Calculated properties

Ba2GaAl (space group R3m), Cd substituting for Ga, 1 in 7
functional: DFT-r2SCAN
average DOS within approximately ±0.4 eV of the Fermi level: 0.806 states/eV per atom

titanium tungsten phosphide (TiWP$_2$) (space group P-3m1, trigonal), neutral vacant Ti site ($\mathrm{Va_{Ti}}$), 36-site supercell
functional: BEEF-vdW
average DOS within approximately ±0.4 eV of the Fermi level: 0.495 states/eV per atom

intermetallic SrMg$_5$ (space group P4/mmm, tetragonal), neutral vacant Sr site ($\mathrm{Va_{Sr}}$), 54-site supercell
functional: DFT-HSE06
average DOS within approximately ±0.4 eV of the Fermi level: 0.430 states/eV per atom

SnPtS$_3$Te (space group Cm, monoclinic)
functional: rVV10
average DOS within approximately ±0.4 eV of the Fermi level: 0.233 states/eV per atom

CaMg2Cu4 (space group I4/mcm)
functional: DFT-PBEsol
average DOS within approximately ±0.4 eV of the Fermi level: 0.419 states/eV per atom

Ta$_6$NbWC$_4$N$_4$ (space group Fmm2, orthorhombic)
functional: DFT-r2SCAN
average DOS within approximately ±0.4 eV of the Fermi level: 0.427 states/eV per atom
formation energy referenced to the Pmm2 phases of Ta$_3$NbC$_2$N$_2$ and Ta$_3$WC$_2$N$_2$: -2.120 meV/atom

niobium tungsten rhenium selenide (Nb$_2$WReSe$_8$) (space group Pmm2, orthorhombic)
functional: DFT (LDA)
average DOS within approximately ±0.4 eV of the Fermi level: 0.508 states/eV per atom
max. atomic spin moment m$_s$: 0.001 μB

NaSi$_3$Ge$_3$ (space group Cmc2$_1$, orthorhombic)
functional: DFT-r2SCAN
average DOS within approximately ±0.4 eV of the Fermi level: 0.239 states/eV per atom
maximum phonon frequency at Γ (simulation cell): 434.9 1/cm

CoNi2Ga6 (space group P-3m1), Fe substituting for Ni, 1 in 8
functional: r2SCAN+rVV10
average DOS within approximately ±0.4 eV of the Fermi level: 0.483 states/eV per atom
spin polarization near the Fermi level: 0.68 %
max. atomic spin moment m$_s$: 2.179 μB

intermetallic CaNb$_2$Ir$_2$ (space group I4/mmm, tetragonal), substitutional Ta on the Nb site ($\mathrm{Ta_{Nb}}$), on 1 of 10 sublattice sites
functional: vdW-DF2
average DOS within approximately ±0.4 eV of the Fermi level: 0.602 states/eV per atom

Sn3Ge5 (space group Pmm2), neutral Ge vacancy (site 3 of 3), 32-atom cell
functional: DFT-HSE06
average DOS within approximately ±0.4 eV of the Fermi level: 0.170 states/eV per atom

intermetallic Pt$_7$Cu$_5$ (space group Pmm2, orthorhombic)
functional: DFT-r2SCAN
average DOS within approximately ±0.4 eV of the Fermi level: 0.713 states/eV per atom

intermetallic NiCu$_2$In (space group P4/mmm, tetragonal), substitutional Sn on the In site ($\mathrm{Sn_{In}}$), on 1 of 8 sublattice sites
functional: DFT-r2SCAN
average DOS within approximately ±0.4 eV of the Fermi level: 0.438 states/eV per atom

intermetallic MnRh$_4$NiGa$_2$ (space group P4/mmm, tetragonal), neutral vacant Ga site ($\mathrm{Va_{Ga}}$) (site 2 of 2), 32-site supercell
functional: BEEF-vdW
average DOS within approximately ±0.4 eV of the Fermi level: 0.851 states/eV per atom
spin polarization near the Fermi level: 9.47 %
net magnetic moment of the simulation cell (spin only): 23.89 μB
max. atomic spin moment m$_s$: 3.376 μB

Sn6CGe5 (space group P1), P substituting for Ge (site 5 of 5), 1 in 10
functional: DFT-r2SCAN
average DOS within approximately ±0.4 eV of the Fermi level: 0.177 states/eV per atom

Hf$_6$PdRhCo$_2$Cu$_2$Al$_6$ (space group P-6, hexagonal)
functional: DFT-r2SCAN
remark: doubtful: the average over energy may be far from the value at the Fermi level itself, and can even change the other way
average DOS within approximately ±0.4 eV of the Fermi level: 0.363 states/eV per atom

intermetallic RuIn$_2$ (space group P4/mmm, tetragonal), neutral vacant Ru site ($\mathrm{Va_{Ru}}$), 24-site supercell
functional: DFT-HSE06
average DOS within approximately ±0.4 eV of the Fermi level: 0.345 states/eV per atom

YB$_6$ (yttrium hexaboride) (space group Pm-3m, cubic), substitutional Ga on the B site ($\mathrm{Ga_{B}}$), on 1 of 24 sublattice sites
functional: DFT-PBEsol
average DOS within approximately ±0.4 eV of the Fermi level: 0.128 states/eV per atom

Ca2TiPt3Si4 (space group P-4m2), neutral Si vacancy (site 1 of 3), 40-atom cell
functional: DFT-HSE06
average DOS within approximately ±0.4 eV of the Fermi level: 0.374 states/eV per atom

Y$_6$BS$_5$ (space group C2/m, monoclinic), neutral vacant S site ($\mathrm{Va_{S}}$) (site 1 of 3), 36-site supercell
functional: r2SCAN+SOC
average DOS within approximately ±0.4 eV of the Fermi level: 0.321 states/eV per atom

intermetallic LaPdAg$_2$In$_4$ (space group R-3m, rhombohedral)
functional: DFT-PBEsol
average DOS within approximately ±0.4 eV of the Fermi level: 0.420 states/eV per atom

intermetallic WPtAg (space group P4/nmm, tetragonal)
functional: DFT-HSE06
average DOS within approximately ±0.4 eV of the Fermi level: 0.333 states/eV per atom

silver tin selenide (Ag$_4$Sn$_3$Se$_8$) (space group R-3m, rhombohedral)
functional: BEEF-vdW
average DOS within approximately ±0.4 eV of the Fermi level: 0.288 states/eV per atom

intermetallic RuRh$_6$Pd (space group P4/mmm, tetragonal), neutral Rh-on-Pd antisite defect ($\mathrm{Rh_{Pd}}$), 32-site supercell
functional: v2-sregTM
average DOS within approximately ±0.4 eV of the Fermi level: 1.256 states/eV per atom

intermetallic Pt$_6$Zn$_8$Al (space group R-3, rhombohedral)
functional: HISS
average DOS within approximately ±0.4 eV of the Fermi level: 0.312 states/eV per atom

intermetallic CaNi$_3$Al$_2$ (space group P6/mmm, hexagonal)
functional: DFT-PBEsol
average DOS within approximately ±0.4 eV of the Fermi level: 0.457 states/eV per atom

Zr$_3$N$_2$S (space group P6$_3$/mmc, hexagonal)
functional: DFT (LDA)
average DOS within approximately ±0.4 eV of the Fermi level: 0.304 states/eV per atom

hafnium zirconium oxide (Hf$_3$ZrO) (space group P1, triclinic), neutral vacant Zr site ($\mathrm{Va_{Zr}}$) (13-fold site), 30-site supercell
functional: DFT-PBEsol
average DOS within approximately ±0.4 eV of the Fermi level: 0.707 states/eV per atom

LaRu2AlO6 (space group Pmn21)
functional: N12
average DOS within approximately ±0.4 eV of the Fermi level: 0.638 states/eV per atom

TaIrSi (space group Pnma), Mo substituting for Ta, 1 in 8
functional: HSE12s
average DOS within approximately ±0.4 eV of the Fermi level: 0.237 states/eV per atom

zirconium copper aluminum germanide (Zr$_3$CuAl$_3$Ge$_2$) (space group P-62m, hexagonal)
functional: HISS
average DOS within approximately ±0.4 eV of the Fermi level: 0.240 states/eV per atom

barium silver tin germanide (Ba$_2$Ag$_4$SnGe$_3$) (space group P-4m2, tetragonal), neutral vacant Ag site ($\mathrm{Va_{Ag}}$) (site 3 of 3), 40-site supercell
functional: DFT-r2SCAN
average DOS within approximately ±0.4 eV of the Fermi level: 0.478 states/eV per atom